Task: estimate the PBEsol+D3(BJ) result for SnAgAuInBi [P3m1].
Answer: density of states within about 0.4 eV of the Fermi energy 0.402 states/eV per atom

Q: What does HSE06 hybrid DFT give for the neutral Ge_Ni defect (4-fold site) in Y2Ni3IrGe4 [P-4m2] (30-atom cell)?
A: The density of states within about 0.4 eV of the Fermi energy is 0.323 states/eV per atom.

Q: What does r²SCAN-L give for the Ta_In defect in damiaoite (PtIn2) (3.12% Ta) (remark: doubtful: the k-mesh, or the interpolation on it, may be too coarse)?
A: The density of states within about 0.4 eV of the Fermi energy is 0.376 states/eV per atom.

Task: estimate the HSE12 result for the Ca_Y defect (15-fold site) in Y5AgZn2 [Fmmm] (1 in 20).
Answer: density of states within about 0.4 eV of the Fermi energy 0.727 states/eV per atom

Q: What does HISS give for Sc5Ge2Te2 [Cmce]?
A: The density of states within about 0.4 eV of the Fermi energy is 0.621 states/eV per atom.

Task: estimate the DFT (PBEsol) result for the Cd_Sc defect in cubic ScN (1 in 27).
Answer: density of states within about 0.4 eV of the Fermi energy 0.133 states/eV per atom

Q: What does BEEF-vdW give for CaAuBi2 [P4/nmm]?
A: The density of states within about 0.4 eV of the Fermi energy is 0.541 states/eV per atom.

Task: estimate the r²SCAN+rVV10 result for a neutral Co vacancy (site 3 of 3) in Nb2WCo9 [R3m] (36-atom cell).
Answer: density of states within about 0.4 eV of the Fermi energy 0.852 states/eV per atom

Q: What does r²SCAN+SOC give for the neutral B_Pt defect (12-fold site) in CaPt3B [Pm] (30-atom cell)?
A: The density of states within about 0.4 eV of the Fermi energy is 0.309 states/eV per atom.

Task: estimate the r2SCAN meta-GGA result for the La_Nb defect in L12 NbRu3 [Pm-3m] (1 in 8).
Answer: density of states within about 0.4 eV of the Fermi energy 1.089 states/eV per atom

Task: estimate the r2SCAN meta-GGA result for the neutral Ge_Ti defect in TiNi6Ge [P4/mmm] (32-atom cell).
Answer: density of states within about 0.4 eV of the Fermi energy 0.638 states/eV per atom

Q: What does r2SCAN meta-GGA give for Co3Pt2Pd2Ni [P-4m2]?
A: The density of states within about 0.4 eV of the Fermi energy is 0.874 states/eV per atom, the spin polarization near EF is -67.89 % and the largest local spin magnetic moment μ_spin is 2.229 μ_B.

Task: estimate the HSE06 hybrid DFT result for the neutral Vac_Mn defect in Mn2N [P-31m] (27-atom cell).
Answer: density of states within about 0.4 eV of the Fermi energy 0.342 states/eV per atom, spin polarization near EF -9.97 %, total magnetic moment per cell 48.46 μ_B and largest local spin magnetic moment μ_spin 2.958 μ_B

Task: estimate the mBEEF result for Pt substituting for Au in Nb2Ru2Au [P4/mbm] (1 in 6).
Answer: density of states within about 0.4 eV of the Fermi energy 0.575 states/eV per atom

Q: What does HSE06 hybrid DFT give for the Zr_Hf defect in HfPd2Ag [P4/mmm] (1 in 8)?
A: The density of states within about 0.4 eV of the Fermi energy is 0.278 states/eV per atom.

Q: What does HSE06 hybrid DFT give for Y4Cu2ZnGa [R-3m]?
A: The density of states within about 0.4 eV of the Fermi energy is 0.558 states/eV per atom.